{"compound": "non-crystalline In–Ga–Zn oxide with [In]:[Ga]:[Zn] = 1:3:6", "system": "O atom (bonded to 1 In and 3 Zn; 2.76 Å from the defect) at interstitial H (charge +1; as a hydroxyl; nearest metals Zn at 2.4 Å, Zn at 2.4 Å, Zn at 2.5 Å, In at 2.8 Å and Ga at 2.8 Å)", "method": "r²SCAN", "remark": "not checked against measurements; a learned potential made the glass; includes a lasting rearrangement of the glass; without the cell's charged background, about 0.2 eV higher per unit of positive charge; with the core hole its sign may differ", "ΔEB(O 1s, initial state) with respect to the pristine-film O average [eV]": 0.09, "O 1s binding energy shift without final-state effects, relative to the same atom in the absence of the defect [eV]": 0.39}
{"compound": "amorphous In-Ga-Zn oxide (In:Ga:Zn = 1:4:1)", "system": "O atom (bonded to 2 In and 1 Ga; 2.75 Å from the defect) at an O vacancy holding one H (charge -1; as H on metal; the missing O was bonded to 1 In and 2 Ga; nearest metals In at 1.7 Å, Ga at 1.9 Å, Ga at 1.9 Å, Ga at 3.2 Å and Ga at 3.6 Å)", "method": "r²SCAN", "remark": "not checked against measurements; a learned potential made the glass; metals trap two of the electrons, and in HSE06 such forms are almost never as stable as charge +1; without the cell's charged background, about 0.2 eV higher per unit of positive charge; with the core hole its sign may differ", "ΔEB(O 1s, initial state) with respect to the pristine-film O average [eV]": 0.02, "O 1s binding energy shift without final-state effects, relative to the same atom in the absence of the defect [eV]": 0.07}
{"compound": "non-crystalline In–Ga–Zn oxide with [In]:[Ga]:[Zn] = 3:1:2", "system": "O atom (bonded to 1 In and 2 Ga; 2.56 Å from the defect) at an O vacancy (charge +2; the missing O was bonded to 4 In; nearest metals In at 2.3 Å, In at 2.4 Å, In at 2.5 Å, In at 2.6 Å and Ga at 3.5 Å)", "method": "r²SCAN", "remark": "not checked against measurements; a learned potential made the glass; without the cell's charged background, about 0.2 eV higher per unit of positive charge; with the core hole its sign may differ", "ΔEB(O 1s, initial state) with respect to the pristine-film O average [eV]": 0.74, "O 1s binding energy shift without final-state effects, relative to the same atom in the absence of the defect [eV]": 0.62}
{"compound": "a-In-Zn-O (cation ratio In:Zn = 1:2)", "system": "O atom (bonded to 2 In and 2 Zn; 3.77 Å from the defect) at interstitial H (charge +1; as a hydroxyl; nearest metals Zn at 2.4 Å, Zn at 2.5 Å, Zn at 2.6 Å, In at 2.7 Å and Zn at 3.0 Å)", "method": "r²SCAN", "remark": "not checked against measurements; a learned potential made the glass; without the cell's charged background, about 0.2 eV higher per unit of positive charge; with the core hole its sign may differ", "ΔEB(O 1s, initial state) with respect to the pristine-film O average [eV]": 0.36, "O 1s binding energy shift without final-state effects, relative to the same atom in the absence of the defect [eV]": 0.03}